originally adsorbate-free Si(100) with buckled dimer rows in p(2×2) order, with 1.7 Cl nm⁻² added by adsorption, removal of one surface atom as SiCl(g), 1.18 nm² cell
functional: r²SCAN+rVV10
remark: not checked against measurements; an upper bound
ΔE_removal at the most favorable site found, with any ligands drawn from the surface: 5.92 eV